| Crystal | Space group | System | Method | Remark | Result |
|---|---|---|---|---|---|
| weberite-type GaNiAg₂F₇ (011) surface | - | top layer 2 F (out of 3 F), then F, from the bulk band edges | r2SCAN+U | - | E_vac − E_CBM 5.20 eV |
| Sc₃C₄ (100) surface | P4/mnc | top layer Sc (out of Sc₃C₃), then C (out of ScC₃), 2 Sc, ScC₂ (out of ScC₃), 2 C, Sc₂C₃ (out of Sc₃C₃), Sc₃C₄ and Sc₃C₃ | r²SCAN | - | isotropic part of the surface stress tensor (positive for tension) 0.0 N/m |
| chalcopyrite CuInSe2 | I-42d | Sn on In's site, in the growth that favours it most | r2SCAN with HSE06 band edges | further charges may be stable | formation energy (EF = Eg/2) 0.16 eV |
| BaGeTeO6 | P312 | Al on Ge's site | r2SCAN with HSE06 band edges | further charges may be stable | E(0/-) - E_VBM 1.92 eV; E_CBM - E(0/-) 3.11 eV |
| Gd₂Si₀.₈₇₅Ge₀.₁₂₅O₅ | P2₁/c | random alloy | r²SCAN | - | mixing energy per atom (ΔE_mix) 2.4 meV atom⁻¹; regular-solution interaction parameter 0.176 eV per shared site; net spin moment ms 0.00 Bohr magnetons per atom; crystallographic density Dx 6.82 g cm⁻³; (V − V_Vegard)/V_Vegard 0.0 % |
| Y₄Si₃ (110) surface | I4̄3d | top layer YSi, then 2 Y | r²SCAN | - | vacuum work function 3.32 eV |
| high-temperature clinoenstatite (MgSiO₃) | - | F substituting for O (FO), Wyckoff site 8f, x = 0.12, y = 0.25, z = 0.16, optimal growth conditions for forming this defect | r2SCAN with HSE06 band edges | - | formation energy (EF = Eg/2) 0.49 eV |
| Ruddlesden–Popper Zr₂Ba₃O₇ | - | Ba-on-Zr antisite defect (BaZr) | HSE06 | - | E(0/2-) - E_VBM 1.62 eV; E_CBM - E(0/2-) 3.07 eV |
| h-TiBaO₃ | - | Al substituting for Ti (AlTi), Wyckoff position 2a at (0, 0, 0), chemical potentials most favourable to the defect | r2SCAN with HSE06 band edges | The perfect crystal gains by a distortion that a defect or a carrier set off in another calculation, so it is probably unstable at 0 K, and these numbers are for the undistorted form | formation energy (charge -1, Fermi level at VBM) 1.72 eV |
| KZr(HPO4)(PO4) | P2/c | Cl on O's site, site 4g at 0.25 0.29 0.21 | r2SCAN with HSE06 band edges | - | ZPL energy for hole capture by the -1 charge state 3.90 eV; reorganization energy for hole capture by the q = -1 defect 1.79 eV; mean phonon energy ħω for hole capture at q = -1 75 meV; classical hole capture barrier (q = -1) 0.62 eV; PL peak position for radiative hole capture by the -1 charge state 2.11 eV; emission FWHM at 300 K for hole capture in charge state -1 0.91 eV |
| Pd2Si | P-62m | neutral Pd vacancy, site 3f at 0.39 0 0, Pd-rich | r²SCAN | - | unrelaxed defect formation energy 1.72 eV; net magnetic moment change Δμ 0.0 Bohr magnetons |
| Mn0.5Co0.5Pt3 | Pm-3m | random alloy | r²SCAN | - | mean absolute spin magnetic moment within Co atomic spheres 2.32 Bohr magnetons; mean absolute spin magnetic moment within Mn atomic spheres 4.08 Bohr magnetons; mean absolute spin magnetic moment within Pt atomic spheres 0.27 Bohr magnetons |
| TaScSr₂O₆ | P2₁/c | Li substituting for Sr (LiSr) | r2SCAN with HSE06 band edges | - | zero-phonon line for electron capture in charge state 0 4.27 eV; relaxation energy for electron capture in charge state 0 1.21 eV; average phonon energy ⟨ħω⟩ for electron trapping at a defect of charge 0 54 meV; lower limit of the Huang-Rhys parameter for electron capture at q = 0 22.6; classical nonradiative multiphonon (NMP) barrier for electron capture in charge state 0 1.93 eV; emission peak energy for radiative electron capture in charge state 0 3.06 eV |
| chalcopyrite CuBS₂ | - | - | r²SCAN | - | average volume per atom 14.1 A^3/atom |
| FeNb₂B₂ (100) surface | P4/mbm | top layer Fe, then B and, on the other side, top layer B, then Nb | r²SCAN | - | surface energy averaged over both terminations 3.26 J m-2; average of the principal surface stresses (mean of both faces, tension positive) 2.4 N/m |
| InGaAsP | R3m | (01-18) surface, ending in GaAs over InP and, on the other side, ending in InP over GaAs | r2SCAN+rVV10 | - | surface energy averaged over both terminations 0.72 J m-2; average of the principal surface stresses (mean of both faces, tension positive) 0.8 N/m |
| Ir₅Sc₂SiB₂ (311) surface | P4/mbm | top layer 2 Ir, then B | r²SCAN | - | vacuum work function 4.61 eV |
| MoTe₀.₁₂₁Se₁.₈₇₉ | R3m | random alloy | r2SCAN+rVV10 | - | avg. NN spacing (Mo–Se) 2.53 Å; avg. NN spacing (Mo–Te) 2.70 Å |
| CrRbI₃ (110) surface | C2/c | top layer RbI, then Rb | r2SCAN+U+rVV10 | - | sphere-integrated magnetic moment of the topmost chromium atoms 3.73 Bohr magnetons |
| MgAg₂SiTe₄ | I4̄2m | neutral Te vacancy (VTe), tellurium-rich environment | r2SCAN+rVV10 | - | ΔEf 2.01 eV |
| UBaO₄ (010) surface | Pbcm | top layer half a plane of O, then Ba | r²SCAN | - | isotropic part of the surface stress tensor (positive for tension) 0.1 N/m |
| BaTi2O5 | C2 | (100) surface, ending in O over TiO, from the bulk band edges | r²SCAN | - | E_vac − E_CBM 3.58 eV |
| Li2MgBr4 | Cmmm | (201) surface, ending in Li2MgBr4 over Li2MgBr4, from the bulk band edges | HSE06 | - | E_vac − E_CBM 1.79 eV |
| AlSbO3 | P212121 | - | HSE06 | - | calculated Eg (1L) 5.86 eV |